First-principles data

Formula	Space group	System	Functional	Remark	Result
a-In–Ga–Zn–O with cation ratio In:Ga:Zn = 10:1:1	-	Zn atom (bonded to 3 O; to 4 O without the defect; 2.61 Å from the defect) at an O vacancy (charge 0; the missing O was bonded to 3 In and 1 Zn; nearest metals In at 2.1 Å, In at 2.1 Å, Zn at 2.6 Å, In at 2.9 Å and Zn at 3.7 Å)	LAK on r2SCAN geometries	such values missed their lab check; a learned potential made the glass	quadrupole coupling C_Q of ⁶⁷Zn 49.9 MHz
YAG (Y3Al5O12)	Ia-3d	interstitial Pd, in the growth that favours it most, with chemical potentials relative to the elements of 0 eV for Pd	r2SCAN with HSE06 band edges	a lower state may be missing; an unsure finite-size correction; not checked against measurements	formation energy with Fermi level at valence band top (charge +4) -1.50 eV; formation energy with Fermi level at valence band top (charge +3) -0.77 eV
(101) surface of α-cristobalite SiO₂ with 4.9 Q³ silanols/nm²	-	band of the Hf-O stretch of OH bonded to Hf (mixed with the bend of OH bonded to Hf; one mode per cell) at the reacting site before the step O-HfCl(OH)2* + H2O → O-Hf(OH)3* + HCl (earlier: HfCl4 binds at O-H and loses Cl as HCl, then H2O replaces the grafted group's Cl with OH, releasing HCl (twice)), in-plane cell area of 1.6 nm²	rev-vdW-DF2	such values missed their lab check in r2SCAN+rVV10	harmonic wavenumber 621 cm-1
Ru	P6₃/mmc, No. 194	Ti-P pair (Ti on Ru's site and P on Ru's site), separated by 2.78 Å, their lattice sites by 2.71 Å, 4 host atoms adjacent to both, 96-site supercell	r²SCAN	-	change in the relaxation volume on pairing 0.1 Å³; largest displacement of a host atom 0.05 Å; Bader charge of Ti 1.42 e; shortest Ti-Ru distance 2.64 Å; displacement of Ti off the lattice site 0.05 Å; Bader charge of P -0.43 e
monolayer HfSSe on monolayer SnS₂, S-Hf-Se from the bottom, in AbC CbA stacking	-	stacking written from the bottom layer up, anion sites capitalized, lattice mismatch fully accommodated by strain	optB86b-vdW	not checked against measurements; sensitive to the choice of valence shells	energy relative to AbC AcB stacking 63.81 meV per unit cell; interlayer spacing between the facing atomic planes 3.571 Å
clean bixbyite In₂O₃(111) surface	-	Mo atom (bonded to 6 F, and to O of the surface) of intact adsorbed MoF6, at a coverage of 0.56/nm²	HSE06 ΔSCF on r2SCAN+rVV10 geometries	not checked against measurements; partly dissociated, with a bond stretched by over 18%; at best metastable, as a reacted form is lower; a bond of the surface opens; less sure, as electrons probably drifted into a level that the hole pulls down; less sure for a transition metal in a compound	core-level Mo 3d5/2 binding-energy shift (relative to Mo bonded to 6 F in gaseous MoF6) -4.61 eV
P substituting for Co at the coincidence interface of Si-terminated CoSi2(111) with bcc Ta(110)	-	most stable site, 1 solute atom per 1.22 nm² of interface area, commensurate at 5:8 surface cells, rotation 24.7°, ε(Ta) = 0.5% and -1.5%	r²SCAN	an idealized interface, with no sites tried inside the Ta	shortest P-Si distance from the solute 2.42 Å; shortest P-Ta distance from the solute 2.56 Å; Bader charge of the P solute -1.17 e; Voronoi volume of the P solute 15.1 Å³
SiH₃CH₃* dissociation to SiH₂CH₃* and H* on C54-phase TiSi₂(131) with mixed Si/Ti termination (indexed with a < b < c)	-	-	harmonic transition-state theory on optB88-vdW//rev-vdW-DF2	the same calculation in rev-vdW-DF2 missed its lab check on barriers	log10 of the forward rate constant in s⁻¹ (200 °C) 11.8; log10 of the forward rate constant in s⁻¹ (300 °C) 11.9; log10 of the forward rate constant in s⁻¹ (400 °C) 12.0; log10 of the backward rate constant in s⁻¹ (300 °C, per site at unit coverages) 7.2; log10 of the reaction probability per collision from the gas (300 °C) 0.0
Rh	Fm-3m, No. 225	randomly placed Ru atoms on Rh sites, c = 25.0/100 per lattice site, no phonons, direction-averaged	r2SCAN + Kubo-Greenwood on PBEsol geometries	-	residual resistivity 8.6 μΩ cm; residual resistivity per defect concentration 0.34 μΩ cm per % of sites
single Br-for-Si substitution 1.9 Å under the mixed Co–Si termination of CoSi₂(110)	-	-	BEEF-vdW on rescaled rev-vdW-DF2 geometries	the same calculation in rev-vdW-DF2 missed its lab check on pure metals; metastable, as the impurity lies over 1 eV lower away from the site	substitution energy (Br taken from gaseous HBr minus ½ H2, Si returned to solid Si) 3.60 eV; segregation energy (from the like site 3.8 Å deep, negative if this site is favored) 0.14 eV
Si₂N₂O	Cmc2₁, No. 36	C–C defect pair (C_{N}–C_{N}), charge -1, spin 1/2, about C1 symmetry, nucleus: Si with 1 O at 1.64 Å, 1 N at 1.75 Å and 2 C at 1.75 to 1.80 Å, 1.8 Å from the atom with the most spin	PBEsol on HSE06 geometries	the isotropic part lacks core polarization	isotropic ²⁹Si hyperfine coupling a 29.7 MHz; axial ²⁹Si hyperfine coupling b (A∥ = a + 2b) -0.45 MHz
shorted capacitor of polar (Pca21) Hf0.5Zr0.5O2 (001) on Ti-ended TiN(111) and under Au(111)	-	8 cation planes thick, ordered alloy, rock-salt TiN and fcc Au strained to fit the film, abrupt single-domain model, polarization counted from cubic fluorite, polarized away from the top interface, at the interface that the polarization points away from	r2SCAN+rVV10	not checked against measurements; the film became distorted at an interface; the film reconstructed here	areal density of contacts from the film's O to the electrode's Au 5.0 per nm²; shortest length of contacts from the film's O to the electrode's Au 2.20 Å; mean length of contacts from the film's O to the electrode's Au 2.25 Å; areal density of contacts from the film's Zr to the electrode's Au 3.8 per nm²; shortest length of contacts from the film's Zr to the electrode's Au 3.53 Å; mean length of contacts from the film's Zr to the electrode's Au 3.61 Å